KCdBi [P4/nmm] / HSE06 hybrid DFT / calculated VBM–CBM gap 0.00 eV
TaMoO4 [I41md], (100)-oriented surface, 6.9 Å thick / r2SCAN meta-GGA / calculated VBM–CBM gap 0.00 eV